DFT results

formula; symmetry; case; method; remark; result
ZrAl; Cmcm, orthorhombic; Zr-site vacancy (V(Zr)); r2SCAN meta-GGA; "not checked against measurements; its lowest form is Al vacancy plus Al on Zr's site; uses lower magnetic states in which it wasn't relaxed"; complex binding energy (> 0 is attractive) for Al vacancy and Al on Zr's site 0.58 eV
Al(CH₃)₂F adsorbed on the (110) facet of Al₃Ti with Al as the terminating layer; -; -; rev-vdW-DF2; "this method missed its lab check; some starts fell apart, so it may be short-lived"; "chemisorption or physisorption energy (negative if bound) -1.33 eV; ΔEf [Al(s), CH₄(g), HF(g), H₂(g) reference] -1.43 eV"
amorphous InGaZnO4 of low density (4.75 g/cm³); -; O atom (neighbours Ga at 1.88 Å (which has 4 O), In at 2.14 Å (5 O), In at 2.19 Å (5 O)), defect-free, quenched sample 4, 1 eV broadening, energy scale calibrated to ZnO's measured peak; r2SCAN with half a core hole; "such values missed their lab check; a learned potential made the glass"; "photon energy at which the O K-edge absorption cross section first reaches 0.25 Mb 531.60 eV; centre of gravity of the oxygen K-edge X-ray absorption spectrum over 528–548 eV 538.63 eV; position of the 1st of 4 absorption peaks at the O K edge 534.1 eV; energy of the 2nd of 4 maxima in the oxygen K-edge X-ray absorption spectrum 536.4 eV; O K-edge XANES peak position (peak 3 of 4) 538.7 eV; O K-edge XANES peak energy (peak 4 of 4) 545.2 eV"
a free-standing (01-12) film of 8 cation layers cut from α (corundum, R-3c) Al2O3; -; indexed on a 4.8 × 4.8 × 13.0 Å cell, with 3 H2O taken up on each face per 24 Å² cell; one-shot HSE06 on r2SCAN+rVV10 orbitals and geometries; "not checked against measurements; some molecules are loosely bound and turn easily; sensitive to the arrangement of H; the k-mesh can miss a band edge"; "VBM depth below the mean vacuum level of the two faces 6.93 eV; depth of the conduction band minimum below the vacuum level, averaged over both faces 0.82 eV; computed bandgap (counting any surface states) 6.11 eV"
a-In-Zn-O (cation ratio In:Zn = 1:3); -; "O atom (neighbours Zn at 1.95 Å (which has 4 O), Zn at 2.07 Å (4 O), Zn at 2.08 Å (4 O), In at 2.11 Å (5 O); 2.44 Å from the defect) at an O vacancy (charge 0; the missing O was bonded to 3 In and 1 Zn; nearest metals In at 2.0 Å, In at 2.0 Å, In at 2.7 Å, Zn at 2.7 Å and Zn at 2.9 Å)"; r2SCAN meta-GGA; "not checked against measurements; a learned potential made the glass; it may ionize in a larger cell; with the core hole its sign may differ"; "ΔEB(O 1s, initial state) with respect to the pristine-film O average 0.62 eV; initial-state chemical shift of the O 1s XPS binding energy from the same atom's defect-free value 0.47 eV"
4H-SiC; P6₃mc, hexagonal; Si–O complex (Si(C)–Oᵢ), 4H polytype, charge +2, C1 symmetry, local vibrational mode: the 2nd highest of 5, mostly of atoms other than the defect's O and Si, in a phonon gap; r2SCAN meta-GGA; its lab check passed, but had no case like this; "harmonic frequency ω 708 cm⁻¹; harmonic wavenumber after ¹⁶O → ¹⁸O isotopic substitution of the defect's oxygen 706 cm⁻¹; harmonic wavenumber for ²⁸Si → ³⁰Si isotopic substitution at the Si atom of the defect 707 cm⁻¹"
bulk non-polar orthorhombic (Pbcn) ZrO2; -; -; r2SCAN on r2SCAN+rVV10 geometries; "not checked against measurements; the Pbcn crystal isn't quite a minimum"; energy measured from that of the bulk P21/c monoclinic structure 125.9 meV per cation
aqueous [RuO2F(OH)2]⁻; -; trigonal bipyramidal, singlet; B3LYP-D4/C-PCM with no outer waters; a closed shell was kept, though an open one is lower; harmonic wavenumber of the highest-frequency mode 3745 cm⁻¹
gaseous Si(NC4H8)⁻; -; triplet, anion of: (pyrrolidino)silicon; PBE0-D3(BJ)//ωB97X-D3(BJ); "the singlet is spin-contaminated, so the true gap may differ much; a ground state's spin is unsure"; electronic energy difference (singlet minus triplet) 0.12 eV
wurtzite AlN; P63mc; Mo on Al's site, charge +3, no free-carrier scattering, 1e20 defects/cm³, averaged over directions; HSE06 (partly with r2SCAN force constants) + T-matrix and Boltzmann transport; "the same calculation in r2SCAN missed its lab check on dopants that give free carriers; from a small supercell, whose images affect the defect strongly"; LTC at 300 K with the defect modelled solely by its mass difference ΔM 157 W m⁻¹ K⁻¹
reaction vtms* → Si(CH3)3* + CH2CH* on Cu(111); -; vtms: vinyltrimethylsilane, SiC5H12; harmonic transition-state theory on RPBE//rev-vdW-DF2; -; "log10 of the reverse rate coefficient in s⁻¹ per surface site at 300 °C, for unit coverages of the reacting species 7.2; log10 of the probability of reaction per surface impingement from the gas at 300 °C -21.4"
antipolar o-HfO₂ (011) film (Pbca, freestanding, 12 cation layers thick); -; indexed on a 10.0 × 5.2 × 5.0 Å cell, bare; r2SCAN+rVV10; not checked against measurements; "average metal–oxygen bond distance for surface O bonded to 2 cations 2.00 Å; mean Bader charge qB of μ_2-O at the surface -1.26 e; average metal–oxygen bond distance for surface O bonded to 3 cations 2.13 Å; mean Bader charge qB of μ_3-O at the surface -1.32 e"
atomic Cl adsorbed on fluorinated wurtzite ZnO(0001), with 5.6 bridging F per nm²; -; coverage 0.92 per nm²; r2SCAN+rVV10; "not checked against measurements; a self-trapped state could be lower; the gap nearly closes, so it's sensitive to the cell and method; the slab has an unscreened polarization field; a bond of the surface opens"; "E_slab+ads − E_slab − E_ads,free -1.97 eV; Ead referenced to 0.5 Cl₂ -0.66 eV"
C at the coincidence interface of Ir(111) with N-terminated WC-type TaN(0001); -; one solute atom per 1.02 nm², matched at 16:13 surface cells, rotated by 13.9°, TaN strained by 2.7% and 2.7%; DFT (PBEsol); "the same calculation in r2SCAN missed its lab check; an idealized interface, with no sites tried inside the TaN; the fracture surfaces are metastable"; change in ideal work of separation per segregant atom, Rice-Wang thermodynamic model, segregant on the Ir fracture surface (negative if embrittling) -0.97 eV
initially clean Pd(111) after adsorption of 1.3 H atoms per nm²; -; removal of one surface atom as Pd(g), 0.79 nm² cell; r2SCAN+rVV10; "not checked against measurements; an upper bound; its electronic state is in doubt; r2SCAN+rVV10's magnetism here may be an artefact"; ΔE_removal at the most favorable site found, with any ligands drawn from the surface 5.56 eV
Ru(0001) with O adatoms occupying 25% of the hcp hollow sites in a (2×2) array; -; reaction Hf(NMe2)4 → Hf(NMe2)3* + NMe2* (Hf(NMe2)4 = tetrakis(dimethylamido)hafnium), 1.01 nm² cell; RPBE//r2SCAN+rVV10; "r2SCAN+rVV10 missed its lab check on barriers; crowded by its periodic images; the saddle may be that of another motion"; "activation energy Ea referenced to the adsorbed state 0.27 eV; ETS − E(separated reactants) 1.06 eV"